Computed values

r2SCAN with semicore states gives an O atom (bonded to 2 In and 1 Ga at 1.86 to 2.15 Å) in a-InGaZnO (In:Ga:Zn = 2:1:1) (defect-free, quenched sample 4) (remark: such values missed their lab check; a learned potential made the glass) a quadrupole coupling C_Q of ¹⁷O of 5.15 MHz.

HSE06 + Boltzmann transport with a constant mean free path gives Ru1 Si1 Ta1 in Ima2 (r2SCAN structure, axes c < a < b) (remark: the same calculation in r2SCAN missed its lab check; so anisotropic that a polycrystal's value can lie far from the mean) an ordinary weak-field Hall coefficient at 295 K (negative if electron-like) (field along a) of -8.93 ×10⁻¹⁰ m³/C, an ordinary weak-field Hall coefficient at 295 K (negative if electron-like) (field along b) of -7.83 ×10⁻¹⁰ m³/C, an ordinary weak-field Hall coefficient at 295 K (negative if electron-like) (field along c) of -6.32 ×10⁻¹⁰ m³/C and an ordinary weak-field Hall coefficient at 295 K (negative if electron-like) (averaged over directions) of -7.69 ×10⁻¹⁰ m³/C.

r2SCAN+rVV10 gives one Na atom on free-standing pristine monolayer 1T-HfS2 (remark: this method missed its lab check; may not be converged) an energy relative to the free atom (at the transition state for passing through) of 2.86 eV and an energy relative to bulk Na (at the transition state for passing through) of 4.00 eV.

r2SCAN+rVV10 gives a vacuum-separated Hf₀.₅Zr₀.₅O₂ (100) slab containing 6 cation planes and constructed from the non-centrosymmetric orthorhombic structure (space group Pca2_1) (polar axis c, Hf and Zr in alternate planes, 1×2 cell, bare) (remark: not checked against measurements; the k-mesh can miss a band edge) an ionisation energy (polarization's positive face) of 7.39 eV, an ionisation energy (polarization's negative face) of 7.58 eV, an electron affinity (polarization's positive face) of 3.50 eV, an electron affinity (polarization's negative face) of 3.70 eV and a calculated band gap (counting any surface states) of 3.89 eV.

r2SCAN gives an In atom (bonded to 6 O; 4.00 Å from the defect) at interstitial H (charge -1; as H on metal; nearest metals Zn at 1.6 Å, In at 1.8 Å, In at 3.0 Å, Ga at 3.2 Å and In at 3.2 Å) in a-InGaZnO (In:Ga:Zn = 4:1:1) (remark: such values missed their lab check, which had only other elements; a learned potential made the glass; usually not the lowest form at this charge) a quadrupole coupling C_Q of ¹¹⁵In of -101 MHz and a field-gradient asymmetry η of 0.86.

PBEsol on r2SCAN geometries predicts that the Al vacancy at the antiphase boundary on (110) in Al1 Ni1 in Pm3̄m (with a shift of 1/2[1-11], after sliding sideways from the ideal structure) (remark: not checked against measurements) has a segregation energy (on the site nearest the fault plane, negative if bound) of -0.241 eV.

r2SCAN ΔSCF on r2SCAN+rVV10 geometries predicts that a C atom (in C6H18HfN3; bonded to 3 H and N; one of 6 alike) of the adsorbed product of the step O-H* + Hf(NMe2)4 → O-Hf(NMe2)3* + HNMe2 on hexagonal La₂O₃(0001) hydroxylated to 10.0 OH groups/nm² (coverage 0.83 per nm²) (remark: not checked against measurements; one of several forms of this termination; the surface is metastable, as it has a lower form; the product may have lower forms) has an initial-state part of the C 1s shift (relative to C bonded to 3 H and N in gaseous Hf(NMe2)4) of -1.07 eV.

HSE06 on r2SCAN geometries predicts that gallium replacing silicon at the Shockley partial of 90° character in Si in Fd3̄m (Burgers vector 1/6⟨112⟩, line along ⟨110⟩, glide plane (111), core structure: glide set, with the single-period reconstruction, one defect per 15.4 Å of line) (remark: the same calculation in r2SCAN missed its lab check) has a binding energy to the dislocation (positive if they attract, Fermi level 0.1 eV above the valence band) of 0.47 eV and a binding energy to the dislocation (positive if they attract, Fermi level 0.98 eV above the valence band) of 0.39 eV.

r2SCAN+rVV10//rev-vdW-DF2 predicts that COH/CoSi₂(110) with mixed Co/Si termination (remark: the same calculation in rev-vdW-DF2 missed its lab check) has a formation energy (against CH4(g), H2O(g) and H2(g)) of 2.09 eV.

PBEsol gives LaNi in Cmcm (r2SCAN structure, axes a < c < b) a ballistic conductance per area (across the (001) plane) of 0.754 ×10¹⁵ S/m², a ballistic conductance per area (across the (100) plane) of 0.610 ×10¹⁵ S/m², a ballistic conductance per area (across the (010) plane) of 0.444 ×10¹⁵ S/m², a ballistic conductance per area (across the (110) plane) of 0.599 ×10¹⁵ S/m², a ballistic conductance per area (across the (101) plane) of 0.705 ×10¹⁵ S/m² and a ballistic conductance per area (across the (011) plane) of 0.719 ×10¹⁵ S/m².

HSE06 gives a pair made of H at an interstitial site and O at an interstitial site (Hᵢ–Oᵢ) in 4H-SiC (in its lowest form at each charge) (remark: not checked against measurements) a transition level above valence band (+1/-1) of 2.42 eV, a pressure coefficient of the transition level's height above the valence band (+1/-1) of 4 meV/GPa and a pressure coefficient of the transition level's depth below the conduction band (+1/-1) of -2 meV/GPa.

one-shot HSE06 on r2SCAN+rVV10 orbitals and geometries predicts that free-standing α-Al₂O₃ in the corundum structure (R3̄c, (0001) slab, thickness = 8 cation layers) (indexed on a 4.8 × 4.8 × 13.0 Å cell, with 1 × (O replaced by 2 Cl) on each face per 20 Å² cell) (remark: not checked against measurements) has a surface energy (mean of both faces, relative to the crystal and free HCl and H2O at 0 K) of 1.47 J/m2, an energy relative to the bulk α (corundum, R-3c) phase and free HCl and H2O at 0 K of 224.2 meV per cation, an energy change from the bare film (per O replaced by 2 Cl, taking up HCl and giving off H2O, negative if favorable) of -0.333 eV and a change in ionisation energy from the bare film (from the bulk band edge, mean of both faces) of 3.28 eV.